With GAM, we obtain for tetragonal Mg₃ScNi₄(110) [P4/mmm] (thickness t = 6.5 Å) a vacuum work function of 3.87 eV.
Calculations on monoclinic Hf₃Ni₂Si₄(110) [C2/m] (thickness t = 10.7 Å) with HSE06 hybrid DFT yield a theoretical E_gap of 0.00 eV.
With WC, we obtain for germanium incorporated on the aluminum sublattice (site 1 of 3) in tetragonal Ru₂Ni₃PtAl₆ [P4/mmm] (16.7% Ge doping) a D(E) averaged from about 0.4 eV below to about 0.4 eV above EF of 0.432 states/eV per atom.
With DFT-LDA, we obtain for tetragonal ZrBi(100) [P4/nmm] (thickness t = 11.9 Å) a vacuum work function of 4.23 eV.
Calculations on monoclinic MgSbSe₂I(010) [C2/m] (thickness t = 4.0 Å) with DFT-LDA yield an electron affinity χ of 4.03 eV.
Calculations on sodium incorporated on the mercury sublattice in trigonal HgTe [P3₂21] (1/12 substitution) with HSE06 hybrid DFT yield a theoretical widest gap in the density of states around EF of 0.960 eV and a theoretical gap between the highest occupied and lowest unoccupied levels of 0.000 eV. As measured, undoped HgTe (phase not stated) has a band gap of 0.0 eV (zero-gap material).
With HSE06 hybrid DFT, we obtain for Mg substituting for Sr in Ba5Sr4Ca4 [P-1] (1 in 8) a ΔE_sub of 0.21 eV.
Calculations on a neutral lead antisite on the lanthanum site in trigonal La₂PbI₂ [P-3m1] (35-atom supercell, elemental reference states) with HSE06+D3(BJ) (remark: doubtful: it includes the strain energy of another functional's geometry) yield a formation energy of 2.80 eV.
With DFT-LDA, we obtain for iodine incorporated on the tellurium sublattice (site 2 of 3) in monoclinic Sc₃SiTe₂ [C2/m] (1/12 substitution) a D(E) averaged from about 0.4 eV below to about 0.4 eV above EF of 0.449 states/eV per atom.
Calculations on tetragonal Ti₄AgZn(110) [P4/mmm] (thickness t = 8.3 Å) with r2SCAN meta-GGA yield a specific surface energy of 2.09 J/m2.
Calculations on yttrium incorporated on the radium sublattice in cubic RaSrHfSnO₆ [F-43m] (1/4 substitution) with DFT (PBEsol) (remark: doubtful: the cell isn't fully relaxed) yield a theoretical widest gap in the density of states around EF of 3.645 eV and a theoretical gap between the highest occupied and lowest unoccupied levels of 0.000 eV.
With HSE06 hybrid DFT, we obtain for cubic Co₃Ni [Pm-3m] (remark: doubtful: the cells may be in different spin or electronic states, so their differences needn't come from the stated change) a net spin moment of 1.53 Bohr magnetons per atom.